Simulation summary

## F5K3NpO2 (I41/a)
r2SCAN+U results
energy separation between the spin-up and spin-down valence band maxima: 0.68 eV
energy of the other spin channel's band edge above the conduction band minimum: 0.29 eV

## V4O3F9 (P1)
r2SCAN+U results
energy separation between the spin-up and spin-down valence band maxima: 2.48 eV
energy of the other spin channel's band edge above the conduction band minimum: 0.79 eV

## CrF10Fr2H4 (P21/c)
r2SCAN+U results
energy separation between the spin-up and spin-down valence band maxima: 1.54 eV
energy of the other spin channel's band edge above the conduction band minimum: 1.46 eV

## Cl6PuZn (P-31m)
r2SCAN+rVV10 results
energy separation between the spin-up and spin-down valence band maxima: 0.39 eV
energy of the other spin channel's band edge above the conduction band minimum: 0.98 eV